Q: What does r²SCAN+rVV10//rev-vdW-DF2 give for H transfer from N2H4* to Me-amd* to form HMe-amd* and NH2NH* on Ru(10-11) (HMe-amd: N,N'-dimethylacetamidine, Me-amd: N,N'-dimethylacetamidinate) (remark: not checked against measurements)?
A: The reaction energy relative to isolated adsorbed species, without coadsorbate interactions is -0.44 eV.

Q: What does r²SCAN+rVV10 give for the reaction CoCp2 → C10H9Co* + H* (by C-H scission; CoCp2 = bis(cyclopentadienyl)cobalt) on clean copper (111) surface (surface cell area 0.88 nm²) (remark: not checked against measurements)?
A: The adsorbed-product state energy with respect to the isolated reactants (with annealing of the surface) is -1.13 eV.

Q: What does RPBE//rev-vdW-DF2 give for the reaction Zn(N(CH3)2)(C2H5)* → Zn(N(CH3)2)* + C2H5* on W(110) (remark: this method puts whole depositions too far uphill)?
A: The reaction energy relative to isolated adsorbed species, without coadsorbate interactions is -0.35 eV.

Q: What does rev-vdW-DF2//r²SCAN+rVV10 give for the reaction [C5H13O2Si]* + Ru(chd)(CO)3 → [C5H13O2Si]Ru(chd)(CO)2* + CO (Ru(chd)(CO)3 = tricarbonyl(1,3-cyclohexadiene)ruthenium) at a full inhibitor layer of trimethoxy(propyl)silane (bound by Si(nPr)(OMe)3 + H* → SiC5H13O2* + CH4O; 2.8 per nm²), less one molecule per cell, on amorphous SiO2 with 4.1 OH per nm² (1.45 nm² cell) (remark: not checked against measurements; one patch of a glass that a learned potential made; the slab has a lower form)?
A: The ΔE_rxn (separated reactants → adsorbed products) is 0.89 eV.

Q: What does optB88-vdW//rev-vdW-DF2 give for the decomposition of surface-bound CO to surface-bound carbon and oxygen atoms on aluminum/cobalt-terminated CoAl(110) (remark: not checked against measurements)?
A: The reaction energy relative to isolated adsorbed species, without coadsorbate interactions is 0.37 eV.

Task: estimate the optB88-vdW//rev-vdW-DF2 result for the reaction C2H6* → 2 CH3* on Rh(211) (remark: not checked against measurements).
Answer: reaction energy relative to isolated adsorbed species, without coadsorbate interactions -0.16 eV

Task: estimate the rev-vdW-DF2 result for the reaction SiH3OCH3* → SiH2OCH3* + H* on Si-terminated TaSi2(10-12) (remark: not checked against measurements; the surface itself rearranges).
Answer: reaction energy relative to isolated adsorbed species, without coadsorbate interactions -0.53 eV

Task: estimate the ωB97M-V//r²SCAN+rVV10 result for the reaction O-H* + Hf(NMe2)4 → O-Hf(NMe2)3* + HNMe2 (Hf(NMe2)4 = tetrakis(dimethylamido)hafnium) on β-Si3N4(0001) with 6.0 OH and 6.0 NH per nm² (1.50 nm² cell) (remark: not checked against measurements; the slab has a lower form).
Answer: ΔE_rxn (separated reactants → adsorbed products) -2.01 eV, overall energy change of reaction from isolated reactants to isolated products -1.68 eV and byproduct desorption energy, E_des 0.33 eV

Q: What does HSE06-D3(BJ)//r²SCAN+rVV10 give for the ligand transfer F* + HCOOH → HCOO* + HF, which hands HCOO to a top Hf atom (originally bonded to 5 F and 3 O) on fluorinated monoclinic HfO2(-111), with 18.3 F per nm² (1.31 nm² cell) (remark: not checked against measurements; the product has a lower form; the starting site has a lower form; the surface is metastable, as it has a lower form)?
A: The ΔEr from isolated reactants to desorbed products is 0.50 eV and the reaction energy of the product desorption step is 0.39 eV.

Task: estimate the r²SCAN+rVV10//rev-vdW-DF2 result for the step in which adsorbed Al(CH3)2Cl and adsorbed RhCl(PF3)2 react to give adsorbed Al(CH3)2Cl2 and adsorbed Rh(PF3)2 on Al/Rh-terminated RhAl(110) (remark: this method puts whole depositions too far uphill).
Answer: reaction energy relative to isolated adsorbed species, without coadsorbate interactions -0.39 eV

Task: estimate the rev-vdW-DF2 result for the reaction SiIN(CH3)2* → N(CH3)2* + SiI* on Si-terminated Mo3Si(110) (remark: not checked against measurements).
Answer: reaction energy relative to isolated adsorbed species, without coadsorbate interactions 0.28 eV

Q: What does optB88-vdW//rev-vdW-DF2 give for the reaction of adsorbed Al(CH3)2 with adsorbed TiCl4 to give adsorbed Al(CH3)2Cl and adsorbed TiCl3 on Al-terminated γ-TiAl(110) (remark: this method puts whole depositions too far uphill)?
A: The reaction energy relative to isolated adsorbed species, without coadsorbate interactions is 0.11 eV.

Task: estimate the optB88-vdW//rev-vdW-DF2 result for surface decomposition of CHOH* to COH* + H* on the Al termination of θ-CuAl2(001) (remark: not checked against measurements).
Answer: reaction energy relative to isolated adsorbed species, without coadsorbate interactions 0.98 eV

Task: estimate the RPBE//rev-vdW-DF2 result for SiCl3CH3* → CH3* + SiCl3* on Si-terminated NbSi2(10-12) (remark: not checked against measurements).
Answer: reaction energy relative to isolated adsorbed species, without coadsorbate interactions 0.02 eV

Task: estimate the HSE06-D3(BJ)//r²SCAN+rVV10 with a ωB97M-V cluster correction result for the reaction O-H* + MoO2Cl2 → O-MoO2Cl* + HCl on silicon (100)-(2×1) surface in which every dimer carries one OH group and one hydrogen atom (OH always on the same side of the row) (surface cell area 1.18 nm²) (remark: not checked against measurements).
Answer: ΔE_rxn (separated reactants → adsorbed products) -0.57 eV, overall energy change of reaction from isolated reactants to isolated products -0.41 eV and byproduct desorption energy, E_des 0.16 eV

Task: estimate the r²SCAN+rVV10//rev-vdW-DF2 result for the surface reaction Si2_ads → 2 Si_ads at the Al/Ni-terminated (110) surface of NiAl (remark: not checked against measurements).
Answer: reaction energy relative to isolated adsorbed species, without coadsorbate interactions 0.29 eV

Task: estimate the r²SCAN on r²SCAN+rVV10 geometries result for the reaction P=O + NH3 → P(NH2)-OH of one molecule with one P=O bond in phosphosilicate glass with one P to eight Si (modelled as Si32P4O74) (at one 1.45 Å bond picked for a low transition state, with the attacked P bonded to 4 O, and the double bond's O to 1 P) (remark: the same calculation in r2SCAN+rVV10 missed its lab check on reaction energies; the glass is a bond-switching model).
Answer: product-state energy with the free molecule plus empty glass as the zero of energy (negative = more stable) 0.62 eV

Q: What does RPBE//rev-vdW-DF2 give for OH_ads → H_ads + O_ads on the (111) surface of iridium (remark: not checked against measurements)?
A: The reaction energy relative to isolated adsorbed species, without coadsorbate interactions is -0.20 eV.

Q: What does rev-vdW-DF2//r²SCAN+rVV10 give for the reaction [C3H7O]* + MoO2Cl2 → Cl* + [C3H7O]MoO2Cl at a full inhibitor layer of isopropanol (bound by iPrOH + OH* → C3H7O* + H2O; 3.6 per nm²) on a-Al2O3 (7.2 OH/nm²) (surface cell area 1.11 nm²) (remark: not checked against measurements; one patch of a glass that a learned potential made; the slab has a lower form)?
A: The overall energy change of reaction from isolated reactants to isolated products is 0.41 eV.

Q: What does HSE06-D3(BJ)//r²SCAN+rVV10 give for the ligand transfer F* + Al(C2H5)3 → C2H5* + AlF(C2H5)2, which hands C2H5 to a top Zn atom (originally bonded to 4 F and 1 O) on fluorinated wz-ZnO(10-10), 11.9 F nm⁻² (1.34 nm² supercell) (remark: not checked against measurements; the surface is metastable, as it has a lower form)?
A: The ΔEr from isolated reactants to desorbed products is -0.50 eV.

Q: What does RPBE//rev-vdW-DF2 give for F ligand loss on Al/Ir-terminated IrAl(110) (Al(CH3CH(CH2)CH3)F2* → Al(CH3CH(CH2)CH3)F* + F*) (remark: this method puts whole depositions too far uphill)?
A: The reaction energy relative to isolated adsorbed species, without coadsorbate interactions is 0.62 eV.

Q: What does r²SCAN on r²SCAN+rVV10 geometries give for the reaction Si-N + H2O → Si-OH + H-N of one molecule with one Si-N bond in non-crystalline Si4O5N2 (one representative 1.76 Å bond, attacked Si coordinated by 3 O and 1 N, leaving N by 3 Si at 111° and 119° to that bond) (remark: the same calculation in r2SCAN+rVV10 missed its lab check on reaction energies; a learned potential made the glass)?
A: The product-state energy with the free molecule plus empty glass as the zero of energy (negative = more stable) is 0.59 eV.

Task: estimate the optB88-vdW//rev-vdW-DF2 result for the reaction CH2NH* → CH2* + NH* on Si-terminated tetragonal MoSi2(112) (remark: not checked against measurements).
Answer: reaction energy relative to isolated adsorbed species, without coadsorbate interactions -0.67 eV

Q: What does rev-vdW-DF2 give for the reaction Al(Cp)* → Al* + (Cp)* on Al-terminated Al3Ti(110) (remark: this method puts whole depositions too far uphill)?
A: The reaction energy relative to isolated adsorbed species, without coadsorbate interactions is 0.42 eV.